Relaxed structures from a DFT study of these cases:
- H2O adsorbed on a full inhibitor layer of ethanethiol (bound by EtSH → C2H5S* + ½ H2; 6.1 per nm²) on bare W(110)
- the reaction C2H5S* + H2O → EtSH + OH* at a full inhibitor layer of ethanethiol (bound by EtSH → C2H5S* + ½ H2; 6.1 per nm²) on bare W(110)

They can include metastable forms and reference structures, such as a clean host or a free molecule. Learned potentials proposed many of the starting structures, and made any amorphous part.

A slab (C18H47OS9W84), relaxed in r2SCAN+rVV10 with the first 42 atoms held:
159
Lattice="12.9382 0 0 -5.9863 11.47 0 0 0 27.5" pbc="T T F"
W 3.862 0.273 6
W 11.586 0.819 6
W 6.373 1.365 6
W 1.159 1.912 6
W 8.883 2.458 6
W 3.669 3.004 6
W -1.545 3.55 6
W 6.179 4.096 6
W 0.965 4.643 6
W 8.69 5.189 6
W 3.476 5.735 6
W -1.738 6.281 6
W 5.986 6.827 6
W 0.772 7.374 6
W 8.497 7.92 6
W 3.283 8.466 6
W -1.931 9.012 6
W 5.793 9.558 6
W 0.579 10.104 6
W -4.635 10.651 6
W 3.09 11.197 6
W 0 0 8.235
W 7.724 0.546 8.235
W 2.51 1.092 8.235
W 10.235 1.639 8.235
W 5.021 2.185 8.235
W -0.193 2.731 8.235
W 7.531 3.277 8.235
W 2.317 3.823 8.235
W 10.042 4.37 8.235
W 4.828 4.916 8.235
W -0.386 5.462 8.235
W 7.338 6.008 8.235
W 2.124 6.554 8.235
W -3.09 7.101 8.235
W 4.635 7.647 8.235
W -0.579 8.193 8.235
W 7.145 8.739 8.235
W 1.931 9.285 8.235
W -3.283 9.832 8.235
W 4.441 10.378 8.235
W -0.772 10.924 8.235
W 3.852 0.271 10.467
W 11.591 0.816 10.466
W 6.372 1.363 10.485
W 1.152 1.92 10.468
W 8.885 2.46 10.471
W 3.671 3.008 10.466
W -1.547 3.548 10.465
W 6.169 4.095 10.467
W 0.969 4.639 10.466
W 8.689 5.187 10.485
W 3.47 5.743 10.469
W -1.736 6.284 10.471
W 5.988 6.831 10.466
W 0.771 7.371 10.464
W 8.486 7.918 10.467
W 3.288 8.462 10.467
W -1.933 9.01 10.485
W 5.787 9.567 10.469
W 0.581 10.107 10.47
W -4.633 10.654 10.466
W 3.088 11.194 10.465
W 7.738 0.546 12.616
W 10.23 1.629 12.642
W 5.021 2.169 12.617
W 10.057 4.37 12.616
W -0.391 5.452 12.642
W 7.339 5.991 12.619
W -0.562 8.196 12.619
W 1.926 9.276 12.643
W -3.284 9.816 12.617
W 0.004 0.002 12.658
W 2.524 1.086 12.658
W -0.173 2.724 12.684
W 7.537 3.275 12.741
W 2.322 3.825 12.659
W 4.843 4.909 12.658
W 2.146 6.547 12.685
W -3.083 7.099 12.741
W 4.638 7.649 12.661
W 7.16 8.732 12.66
W 4.462 10.372 12.684
W -0.768 10.922 12.74
S 9.305 2.963 14.51
S 5.673 3.563 14.546
S -1.313 6.799 14.505
S 7.982 7.382 14.548
S 0.998 10.602 14.516
S -2.627 11.21 14.544
S 1.245 2.942 14.705
S 3.558 6.768 14.708
S 5.88 10.59 14.707
H 10.95 1.167 15.638
H 3.756 2.572 15.633
H 0.321 4.984 15.638
H 6.074 6.374 15.637
H 2.573 8.773 15.648
H -4.549 10.254 15.649
H 7.449 1.197 15.731
H 9.755 5.013 15.74
H 8.811 0.062 15.782
H -1.84 3.862 15.834
H -0.886 8.805 15.805
C 7.731 0.158 15.909
C 10.017 3.97 15.93
H 0.438 7.633 15.916
C 11.706 0.464 15.991
H -0.27 0.981 16.002
C 4.784 2.717 15.969
C 1.077 4.281 15.992
H 2.038 4.797 16.009
C 7.092 6.559 15.983
C -0.645 7.755 15.979
C 3.361 8.103 15.995
H 4.302 8.657 15.997
H -3.074 9.355 16.04
C -3.509 10.353 15.965
H 5.254 1.738 16.084
H 7.589 5.599 16.137
H 4.429 4.555 17.034
H 6.663 8.416 16.983
H 2.225 0.702 17.092
C 4.875 3.575 17.213
C 7.14 7.457 17.2
C 1.258 11.109 17.246
C -3.357 11.167 17.232
H -0.226 3.156 17.317
C 9.48 3.462 17.251
H 8.392 3.558 17.296
C 0.736 3.676 17.34
H 2.121 6.929 17.339
C -1.235 7.214 17.265
H -2.322 7.332 17.274
C 3.06 7.488 17.348
H 4.434 10.795 17.32
H 0.171 11.199 17.326
C 5.386 11.334 17.342
H 9.729 2.408 17.399
H -1.015 6.151 17.38
H 1.523 10.055 17.368
H 5.912 3.726 17.523
H 8.167 7.653 17.517
H -2.308 11.26 17.525
H 1.495 2.954 17.651
H 3.853 6.8 17.651
H 6.157 10.629 17.662
H 4.338 3.1 18.041
H 6.609 6.991 18.036
H 7.702 0.211 18.062
H 11.302 0.647 18.104
H 9.907 4.034 18.081
H 0.681 4.455 18.107
H -0.823 7.746 18.127
H 2.978 8.26 18.119
H -3.898 10.69 18.055
H 0.611 9.929 19.296
O 0.433 9.149 19.828
H 0.24 9.491 20.704

A slab (C18H47OS9W84), relaxed in r2SCAN+rVV10 with the first 42 atoms held:
159
Lattice="12.9382 0 0 -5.9863 11.47 0 0 0 27.5" pbc="T T F"
W 3.862 0.273 6
W 11.586 0.819 6
W 6.373 1.365 6
W 1.159 1.912 6
W 8.883 2.458 6
W 3.669 3.004 6
W -1.545 3.55 6
W 6.179 4.096 6
W 0.965 4.643 6
W 8.69 5.189 6
W 3.476 5.735 6
W -1.738 6.281 6
W 5.986 6.827 6
W 0.772 7.374 6
W 8.497 7.92 6
W 3.283 8.466 6
W -1.931 9.012 6
W 5.793 9.558 6
W 0.579 10.104 6
W -4.635 10.651 6
W 3.09 11.197 6
W 0 0 8.235
W 7.724 0.546 8.235
W 2.51 1.092 8.235
W 10.235 1.639 8.235
W 5.021 2.185 8.235
W -0.193 2.731 8.235
W 7.531 3.277 8.235
W 2.317 3.823 8.235
W 10.042 4.37 8.235
W 4.828 4.916 8.235
W -0.386 5.462 8.235
W 7.338 6.008 8.235
W 2.124 6.554 8.235
W -3.09 7.101 8.235
W 4.635 7.647 8.235
W -0.579 8.193 8.235
W 7.145 8.739 8.235
W 1.931 9.285 8.235
W -3.283 9.832 8.235
W 4.441 10.378 8.235
W -0.772 10.924 8.235
W 3.847 0.269 10.464
W 11.593 0.813 10.468
W 6.375 1.37 10.475
W 1.154 1.918 10.475
W 8.885 2.462 10.47
W 3.668 3.005 10.467
W -1.547 3.548 10.464
W 6.169 4.096 10.465
W 0.97 4.638 10.467
W 8.688 5.189 10.486
W 3.472 5.741 10.469
W -1.735 6.285 10.472
W 5.989 6.831 10.465
W 0.771 7.369 10.467
W 8.488 7.925 10.47
W 3.286 8.46 10.462
W -1.936 9 10.48
W 5.787 9.568 10.467
W 0.574 10.104 10.469
W -4.63 10.656 10.475
W 3.086 11.194 10.461
W 7.749 0.542 12.618
W 10.227 1.627 12.637
W 5.025 2.159 12.615
W 10.055 4.368 12.62
W -0.389 5.452 12.64
W 7.339 5.995 12.623
W -0.569 8.194 12.625
W 7.157 8.735 12.65
W 1.935 9.275 12.637
W 12.931 -0.001 12.672
W 2.54 1.066 12.689
W -0.173 2.726 12.68
W 7.534 3.277 12.736
W 2.323 3.82 12.653
W 4.845 4.908 12.654
W 2.146 6.544 12.685
W -3.088 7.1 12.74
W 4.637 7.647 12.662
W -3.271 9.827 12.668
W 4.456 10.368 12.682
W -0.749 10.918 12.659
S 9.292 2.957 14.498
S 5.655 3.559 14.542
S -1.349 6.781 14.505
S 7.989 7.421 14.549
S 0.918 10.587 14.47
S 1.252 2.91 14.691
S 3.545 6.798 14.715
S 5.795 10.633 14.716
S -2.875 11.196 14.685
H 6.1 6.331 15.599
H 2.515 8.806 15.605
H 10.466 0.943 15.698
H 3.759 2.568 15.661
H 0.334 4.936 15.677
H 7.389 1.103 15.785
H 12.194 1.27 15.838
H 9.763 4.967 15.78
H -1.152 8.825 15.772
H -4.664 10.004 15.824
H 2.078 4.797 15.938
H 0.326 7.841 15.872
C 7.533 0.039 15.983
C 11.425 0.504 15.964
C 4.774 2.776 16.004
H -1.914 3.735 15.965
C 9.946 3.909 15.981
C 1.132 4.255 15.98
C 7.098 6.571 15.97
C -0.763 7.821 15.954
C 3.291 8.139 15.983
H 4.229 8.695 16.02
H 2.617 11.297 16.01
H 1.249 0.292 16.081
C -4.082 10.89 16.073
H 5.278 1.826 16.186
H 7.64 5.642 16.152
H 4.336 4.662 16.948
H 6.541 8.416 16.935
H -0.26 11.179 17.124
C 9.272 3.423 17.246
H 8.189 3.553 17.183
C 4.816 3.712 17.193
C 7.065 7.488 17.174
C 0.818 11.033 17.222
C 0.899 3.639 17.346
H 2.007 6.953 17.271
H -2.343 7.184 17.287
C -1.252 7.221 17.255
C 2.935 7.53 17.325
H -2.636 9.894 17.343
H 9.469 2.361 17.414
H -0.077 3.146 17.4
H -0.88 6.204 17.389
H 0.995 9.969 17.398
C -3.325 10.741 17.377
C 5.432 11.387 17.362
H 5.841 3.922 17.505
H 8.072 7.743 17.514
H 4.652 10.628 17.471
H 3.243 0.169 17.601
H 1.657 2.886 17.575
H 6.388 10.916 17.601
H 3.723 6.862 17.678
H 4.289 3.268 18.044
H 6.541 7.001 18.002
H 7.147 0.116 18.102
H 11.232 0.698 18.107
H 9.638 3.979 18.114
H 0.959 4.413 18.121
H -0.909 7.817 18.106
H 2.8 8.313 18.078
H -4.021 10.573 18.205
H -0.825 4.274 19.132
O -1.471 4.651 19.738
H -1.204 4.33 20.602

A slab (C18H45S9W84), relaxed in r2SCAN+rVV10 with the first 42 atoms held:
156
Lattice="12.9382 0 0 -5.9863 11.47 0 0 0 27.5" pbc="T T F"
W 3.862 0.273 6
W 11.586 0.819 6
W 6.373 1.365 6
W 1.159 1.912 6
W 8.883 2.458 6
W 3.669 3.004 6
W -1.545 3.55 6
W 6.179 4.096 6
W 0.965 4.643 6
W 8.69 5.189 6
W 3.476 5.735 6
W -1.738 6.281 6
W 5.986 6.827 6
W 0.772 7.374 6
W 8.497 7.92 6
W 3.283 8.466 6
W -1.931 9.012 6
W 5.793 9.558 6
W 0.579 10.104 6
W -4.635 10.651 6
W 3.09 11.197 6
W 0 0 8.235
W 7.724 0.546 8.235
W 2.51 1.092 8.235
W 10.235 1.639 8.235
W 5.021 2.185 8.235
W -0.193 2.731 8.235
W 7.531 3.277 8.235
W 2.317 3.823 8.235
W 10.042 4.37 8.235
W 4.828 4.916 8.235
W -0.386 5.462 8.235
W 7.338 6.008 8.235
W 2.124 6.554 8.235
W -3.09 7.101 8.235
W 4.635 7.647 8.235
W -0.579 8.193 8.235
W 7.145 8.739 8.235
W 1.931 9.285 8.235
W -3.283 9.832 8.235
W 4.441 10.378 8.235
W -0.772 10.924 8.235
W 3.846 0.269 10.464
W 11.593 0.813 10.468
W 6.375 1.37 10.475
W 1.153 1.918 10.475
W 8.885 2.461 10.47
W 3.667 3.006 10.467
W -1.548 3.549 10.465
W 6.17 4.096 10.466
W 0.969 4.639 10.467
W 8.689 5.189 10.486
W 3.472 5.741 10.468
W -1.735 6.285 10.473
W 5.989 6.831 10.466
W 0.771 7.369 10.465
W 8.489 7.924 10.471
W 3.286 8.46 10.461
W -1.935 9.001 10.479
W 5.787 9.567 10.466
W 0.575 10.105 10.469
W -4.63 10.656 10.475
W 3.086 11.194 10.461
W 7.749 0.542 12.619
W 10.226 1.628 12.639
W 5.024 2.159 12.612
W 10.052 4.367 12.618
W -0.39 5.452 12.641
W 7.339 5.994 12.623
W -0.567 8.197 12.623
W 1.935 9.275 12.637
W 12.931 -0.001 12.67
W 2.538 1.067 12.691
W -0.174 2.726 12.681
W 7.534 3.277 12.736
W 2.323 3.82 12.654
W 4.844 4.909 12.654
W 2.146 6.543 12.683
W -3.087 7.099 12.74
W 4.638 7.647 12.662
W 7.157 8.734 12.651
W -3.272 9.827 12.666
W 4.456 10.367 12.68
W -0.749 10.92 12.662
S 9.29 2.947 14.511
S 5.661 3.556 14.539
S -1.342 6.796 14.5
S 0.92 10.587 14.473
S 7.988 7.417 14.552
S 1.255 2.908 14.69
S 3.547 6.783 14.712
S 5.799 10.622 14.712
S -2.869 11.194 14.68
H 6.09 6.338 15.599
H 2.544 8.806 15.598
H 10.479 0.931 15.705
H 3.743 2.616 15.66
H 0.408 4.97 15.657
H 9.767 5.005 15.718
H 7.39 1.102 15.796
H 12.207 1.251 15.847
H -1.844 3.837 15.826
H -1.159 8.831 15.785
H -4.646 9.996 15.835
C 10.013 3.962 15.92
H 0.313 7.841 15.9
C 7.539 0.037 15.987
C 11.437 0.487 15.968
C 4.778 2.744 15.983
C 1.139 4.234 15.998
H 2.118 4.716 16.019
C 7.09 6.569 15.97
C -0.777 7.824 15.966
C 3.302 8.122 15.983
H 4.25 8.661 16.034
H 2.625 11.299 16.006
H 1.25 0.287 16.07
H 5.225 1.756 16.096
H 7.623 5.634 16.15
C -4.072 10.892 16.073
H 6.546 8.415 16.941
H 4.494 4.6 17.041
H -0.242 11.185 17.148
C 9.468 3.479 17.247
C 4.907 3.605 17.221
C 7.063 7.482 17.177
C 0.835 11.022 17.229
H -0.204 3.147 17.314
C 0.784 3.613 17.335
H 8.382 3.592 17.29
H 1.983 6.954 17.251
H -2.379 7.189 17.267
C -1.287 7.219 17.256
C 2.92 7.513 17.318
H 9.7 2.425 17.413
H -0.919 6.198 17.388
H -2.625 9.92 17.36
H 1 9.954 17.387
C -3.313 10.769 17.378
C 5.444 11.36 17.362
H 5.951 3.721 17.522
H 8.071 7.731 17.519
H 4.655 10.61 17.469
H 3.257 0.201 17.581
H 1.507 2.841 17.613
H 6.395 10.875 17.591
H 3.691 6.825 17.673
H 6.534 6.997 18.004
H 7.183 0.088 18.112
H 11.261 0.667 18.114
H 4.361 3.153 18.055
H 9.902 4.056 18.069
H 0.783 4.372 18.125
H -0.955 7.813 18.113
H 2.796 8.293 18.075
H -4.006 10.622 18.211

A slab (C18H45S9W84), relaxed in r2SCAN+rVV10 with the first 42 atoms held:
156
Lattice="12.9382 0 0 -5.9863 11.47 0 0 0 27.5" pbc="T T F"
W 3.862 0.273 6
W 11.586 0.819 6
W 6.373 1.365 6
W 1.159 1.912 6
W 8.883 2.458 6
W 3.669 3.004 6
W -1.545 3.55 6
W 6.179 4.096 6
W 0.965 4.643 6
W 8.69 5.189 6
W 3.476 5.735 6
W -1.738 6.281 6
W 5.986 6.827 6
W 0.772 7.374 6
W 8.497 7.92 6
W 3.283 8.466 6
W -1.931 9.012 6
W 5.793 9.558 6
W 0.579 10.104 6
W -4.635 10.651 6
W 3.09 11.197 6
W 0 0 8.235
W 7.724 0.546 8.235
W 2.51 1.092 8.235
W 10.235 1.639 8.235
W 5.021 2.185 8.235
W -0.193 2.731 8.235
W 7.531 3.277 8.235
W 2.317 3.823 8.235
W 10.042 4.37 8.235
W 4.828 4.916 8.235
W -0.386 5.462 8.235
W 7.338 6.008 8.235
W 2.124 6.554 8.235
W -3.09 7.101 8.235
W 4.635 7.647 8.235
W -0.579 8.193 8.235
W 7.145 8.739 8.235
W 1.931 9.285 8.235
W -3.283 9.832 8.235
W 4.441 10.378 8.235
W -0.772 10.924 8.235
W 3.851 0.271 10.467
W 11.591 0.816 10.466
W 6.372 1.363 10.486
W 1.153 1.92 10.469
W 8.885 2.46 10.47
W 3.671 3.007 10.466
W -1.547 3.548 10.465
W 6.169 4.094 10.467
W 0.97 4.639 10.466
W 8.689 5.187 10.485
W 3.47 5.744 10.468
W -1.736 6.283 10.47
W 5.988 6.831 10.466
W 0.77 7.371 10.465
W 8.486 7.918 10.467
W 3.287 8.462 10.466
W -1.932 9.01 10.486
W 5.787 9.567 10.468
W 0.581 10.107 10.47
W -4.633 10.654 10.466
W 3.087 11.194 10.465
W 7.739 0.546 12.617
W 10.23 1.629 12.643
W 5.02 2.168 12.616
W 10.057 4.37 12.617
W -0.39 5.452 12.643
W 7.337 5.991 12.616
W -0.565 8.193 12.618
W 1.927 9.276 12.642
W -3.284 9.815 12.616
W 0.004 0.002 12.657
W 2.524 1.085 12.661
W -0.173 2.725 12.683
W 7.536 3.275 12.744
W 2.322 3.826 12.656
W 4.841 4.909 12.66
W 2.144 6.549 12.684
W -3.084 7.098 12.743
W 4.639 7.649 12.657
W 7.159 8.732 12.66
W 4.461 10.372 12.684
W -0.767 10.922 12.743
S 9.308 2.965 14.513
S 5.678 3.559 14.545
S -1.315 6.786 14.513
S 7.994 7.382 14.545
S 1.002 10.608 14.513
S -2.626 11.203 14.547
S 1.251 2.935 14.701
S 3.567 6.759 14.702
S 5.885 10.582 14.702
H 10.984 1.17 15.639
H 3.767 2.563 15.634
H 0.367 4.993 15.64
H 6.081 6.389 15.634
H 2.674 8.814 15.64
H -4.541 10.209 15.633
H 7.445 1.19 15.74
H 9.756 5.013 15.748
H -0.865 8.836 15.746
H 8.784 0.035 15.836
H -1.838 3.863 15.838
H 0.477 7.684 15.84
C 7.702 0.147 15.933
C 10.018 3.97 15.936
C -0.605 7.793 15.936
C 11.726 0.452 15.992
H -0.241 0.95 16.01
H 5.258 1.696 16.036
C 4.803 2.684 15.958
C 1.106 4.272 15.993
H 2.079 4.767 16.014
H 7.571 5.523 16.042
C 7.116 6.512 15.96
C 3.417 8.097 15.993
H 4.388 8.597 16.014
H -3.054 9.328 16.02
C -3.504 10.32 15.955
H 2.185 0.646 17.109
H 4.493 4.491 17.09
H 6.803 8.324 17.082
C 4.926 3.498 17.229
C 7.236 7.331 17.226
C -3.371 11.119 17.233
H -0.214 3.155 17.307
H 8.394 3.55 17.299
C 9.482 3.457 17.255
C 0.751 3.667 17.337
H 2.102 6.974 17.308
C -1.145 7.284 17.255
H -2.233 7.376 17.296
C 3.065 7.491 17.338
H 4.424 10.804 17.312
C 1.175 11.114 17.254
H 0.088 11.209 17.295
C 5.388 11.319 17.338
H 9.734 2.405 17.404
H -0.892 6.233 17.408
H 1.425 10.062 17.411
H 5.969 3.621 17.53
H 8.279 7.456 17.528
H -2.326 11.234 17.531
H 1.503 2.938 17.65
H 3.821 6.768 17.653
H 6.143 10.595 17.653
H 4.393 3.002 18.047
H 6.702 6.84 18.046
H -3.902 10.616 18.048
H 7.584 0.222 18.082
H 11.322 0.628 18.106
H 9.904 4.031 18.086
H 0.701 4.443 18.107
H -0.725 7.861 18.085
H 3.008 8.268 18.107

A slab (C16H41OS8W84), relaxed in r2SCAN+rVV10 with the first 42 atoms held:
150
Lattice="12.9382 0 0 -5.9863 11.47 0 0 0 27.5" pbc="T T F"
W 3.862 0.273 6
W 11.586 0.819 6
W 6.373 1.365 6
W 1.159 1.912 6
W 8.883 2.458 6
W 3.669 3.004 6
W -1.545 3.55 6
W 6.179 4.096 6
W 0.965 4.643 6
W 8.69 5.189 6
W 3.476 5.735 6
W -1.738 6.281 6
W 5.986 6.827 6
W 0.772 7.374 6
W 8.497 7.92 6
W 3.283 8.466 6
W -1.931 9.012 6
W 5.793 9.558 6
W 0.579 10.104 6
W -4.635 10.651 6
W 3.09 11.197 6
W 0 0 8.235
W 7.724 0.546 8.235
W 2.51 1.092 8.235
W 10.235 1.639 8.235
W 5.021 2.185 8.235
W -0.193 2.731 8.235
W 7.531 3.277 8.235
W 2.317 3.823 8.235
W 10.042 4.37 8.235
W 4.828 4.916 8.235
W -0.386 5.462 8.235
W 7.338 6.008 8.235
W 2.124 6.554 8.235
W -3.09 7.101 8.235
W 4.635 7.647 8.235
W -0.579 8.193 8.235
W 7.145 8.739 8.235
W 1.931 9.285 8.235
W -3.283 9.832 8.235
W 4.441 10.378 8.235
W -0.772 10.924 8.235
W 3.844 0.273 10.46
W 11.587 0.806 10.455
W 6.375 1.37 10.477
W 1.155 1.917 10.478
W 8.885 2.469 10.481
W 3.667 3.008 10.468
W -1.552 3.552 10.492
W 6.166 4.099 10.46
W 0.963 4.654 10.484
W 8.682 5.182 10.487
W 3.468 5.742 10.471
W -1.736 6.271 10.481
W 5.989 6.83 10.464
W 0.767 7.375 10.456
W 8.5 7.924 10.48
W 3.285 8.456 10.46
W -1.926 9.009 10.464
W 5.789 9.563 10.457
W 0.58 10.113 10.469
W -4.629 10.653 10.477
W 3.081 11.194 10.46
W 7.752 0.538 12.631
W 10.245 1.613 12.635
W 5.029 2.162 12.633
W -0.145 2.656 12.633
W 7.333 5.994 12.625
W -3.095 7.151 12.64
W -0.608 8.162 12.611
W 7.14 8.726 12.642
W 1.943 9.278 12.623
W -0.742 10.927 12.647
W 2.553 1.062 12.684
W 7.555 3.292 12.705
W 2.324 3.819 12.667
W 10.069 4.344 12.729
W 4.845 4.91 12.654
W -0.393 5.536 12.661
W 2.104 6.537 12.702
W 4.641 7.639 12.664
W -3.248 9.843 12.695
W 4.452 10.362 12.665
W 6.946 11.453 12.675
O -1.503 4.916 14.334
S 9.169 2.811 14.506
S 8.134 7.46 14.482
S 0.857 10.517 14.451
S 5.583 3.572 14.577
S 1.241 2.93 14.694
H -1.173 4.094 14.735
S 3.534 6.798 14.698
S 5.772 10.568 14.702
S -2.891 11.229 14.715
H 3.131 9.076 15.417
H 0.486 5.087 15.611
H 6.242 6.517 15.625
H 10.366 0.796 15.695
H 7.259 1.061 15.709
H 3.631 2.752 15.745
H -4.763 10.071 15.738
H 12.078 1.229 15.82
C 7.286 6.61 15.931
C 7.291 0.009 15.998
C 11.355 0.421 15.957
C 1.141 4.292 15.973
H 9.604 4.648 16.029
H 2.149 4.704 16.015
H 7.719 5.613 16.007
C 3.25 8.134 15.956
H 1.22 0.341 16.096
C 4.637 2.995 16.09
C -4.148 10.912 16.052
C 9.605 3.568 16.175
H 1.144 7.778 16.24
H 2.336 11.201 16.232
H 5.126 2.071 16.403
H 10.628 3.244 16.375
H 4.183 8.179 16.525
H 4.255 5 16.792
C 2.063 7.798 16.832
H -0.694 11.363 16.778
H 7.614 3.307 16.969
H 6.998 8.419 17.067
C 0.325 11.156 17.104
C 8.649 3.096 17.248
C 4.661 4.059 17.168
C 7.455 7.434 17.19
H -0.293 3.29 17.262
C 0.711 3.721 17.309
H 2.183 6.821 17.307
H -2.763 9.787 17.277
H 8.74 2.022 17.417
H 8.509 7.574 17.438
H 0.374 10.104 17.386
C -3.44 10.641 17.364
C 5.401 11.311 17.356
H 5.676 4.252 17.523
H 4.681 10.496 17.462
H 1.392 2.931 17.636
H 1.95 8.543 17.625
H 6.389 10.917 17.603
H 3.129 0.035 17.691
H 6.523 0.291 17.992
H 4.06 3.74 18.025
H 6.967 6.935 18.033
H 11.139 0.61 18.095
H 0.702 4.503 18.074
H -4.169 10.412 18.148
H 8.86 3.607 18.192

A slab (C16H41OS8W84), relaxed in r2SCAN+rVV10 with the first 42 atoms held:
150
Lattice="12.9382 0 0 -5.9863 11.47 0 0 0 27.5" pbc="T T F"
W 3.862 0.273 6
W 11.586 0.819 6
W 6.373 1.366 6
W 1.159 1.912 6
W 8.883 2.458 6
W 3.669 3.004 6
W -1.545 3.55 6
W 6.18 4.096 6
W 0.966 4.643 6
W 8.69 5.189 6
W 3.476 5.735 6
W -1.738 6.281 6
W 5.986 6.827 6
W 0.772 7.374 6
W 8.497 7.92 6
W 3.283 8.466 6
W -1.931 9.012 6
W 5.793 9.558 6
W 0.579 10.104 6
W -4.635 10.651 6
W 3.09 11.197 6
W 0 0 8.235
W 7.724 0.546 8.235
W 2.51 1.092 8.235
W 10.235 1.639 8.235
W 5.021 2.185 8.235
W -0.193 2.731 8.235
W 7.531 3.277 8.235
W 2.317 3.823 8.235
W 10.042 4.37 8.235
W 4.828 4.916 8.235
W -0.386 5.462 8.235
W 7.338 6.008 8.235
W 2.124 6.554 8.235
W -3.09 7.1 8.235
W 4.635 7.647 8.235
W -0.579 8.193 8.235
W 7.145 8.739 8.235
W 1.931 9.285 8.235
W -3.283 9.832 8.235
W 4.442 10.378 8.235
W -0.772 10.924 8.235
W 3.845 0.273 10.46
W 11.587 0.807 10.455
W 6.376 1.37 10.477
W 1.154 1.917 10.477
W 8.885 2.469 10.48
W 3.667 3.009 10.467
W -1.552 3.552 10.493
W 6.167 4.099 10.46
W 0.963 4.654 10.484
W 8.683 5.181 10.487
W 3.469 5.743 10.471
W -1.736 6.27 10.48
W 5.99 6.83 10.464
W 0.768 7.375 10.456
W 8.5 7.924 10.479
W 3.285 8.456 10.459
W -1.926 9.008 10.463
W 5.79 9.563 10.457
W 0.58 10.113 10.468
W -4.629 10.653 10.476
W 3.081 11.194 10.46
W 7.751 0.538 12.63
W 10.244 1.612 12.635
W 5.029 2.162 12.63
W -0.145 2.656 12.633
W 7.333 5.994 12.624
W -3.095 7.15 12.641
W -0.609 8.162 12.61
W 7.141 8.726 12.642
W 1.944 9.278 12.623
W -0.742 10.926 12.647
W 2.554 1.063 12.682
W 7.554 3.292 12.709
W 2.324 3.819 12.666
W 10.068 4.345 12.731
W 4.845 4.91 12.652
W -0.393 5.536 12.66
W 2.104 6.538 12.702
W 4.641 7.639 12.664
W -3.248 9.843 12.694
W 4.454 10.362 12.665
W 6.946 11.453 12.674
O -1.5 4.911 14.333
S 9.173 2.813 14.507
S 8.142 7.463 14.482
S 0.858 10.514 14.451
S 5.587 3.569 14.572
S 1.244 2.932 14.695
H -1.17 4.089 14.732
S 3.536 6.797 14.698
S 5.777 10.566 14.702
S -2.886 11.234 14.711
H 3.139 9.074 15.427
H 0.492 5.092 15.603
H 6.249 6.507 15.614
H 10.374 0.796 15.697
H 7.266 1.061 15.703
H 3.648 2.716 15.74
H 12.087 1.223 15.826
H -4.748 10.081 15.758
C 7.293 6.596 15.921
C 7.304 0.01 15.992
C 11.361 0.418 15.959
C 1.141 4.296 15.971
H 9.62 4.645 16.036
H 2.151 4.703 16.018
H 7.726 5.597 15.986
C 3.256 8.129 15.961
H 1.225 0.358 16.083
C 4.652 2.97 16.083
C -4.138 10.932 16.054
C 9.609 3.565 16.179
H 1.147 7.782 16.249
H 2.352 11.205 16.216
H 5.155 2.052 16.39
H 10.628 3.229 16.384
H 4.19 8.169 16.529
H 4.237 4.965 16.799
C 2.069 7.792 16.837
H -0.673 11.365 16.794
H 7.61 3.31 16.953
H 7.021 8.399 17.069
C 0.35 11.155 17.108
C 8.641 3.101 17.245
C 4.663 4.029 17.167
C 7.462 7.407 17.188
H -0.304 3.302 17.253
C 0.701 3.73 17.305
H 2.186 6.811 17.303
H -2.735 9.847 17.294
H 8.731 2.027 17.421
H 8.515 7.528 17.449
H 0.4 10.102 17.386
C -3.422 10.694 17.368
C 5.405 11.302 17.356
H 5.677 4.24 17.515
H 4.673 10.496 17.461
H 1.377 2.938 17.639
H 1.963 8.53 17.638
H 6.388 10.893 17.597
H 3.139 0.101 17.673
H 6.559 0.287 17.995
H 4.075 3.695 18.027
H 6.957 6.908 18.021
H 11.156 0.602 18.099
H 0.69 4.513 18.068
H 8.841 3.618 18.187
H -4.144 10.474 18.16
